Calculated properties

The (0001) face of CdI2-type I2Mg was studied in band alignment in G0W0 (on r2SCAN's bands), where its E_vac − E_VBM at the G0W0 level equals 8.02 eV and its electron affinity χ of the lowest-energy surface from G_0W_0 equals 2.32 eV.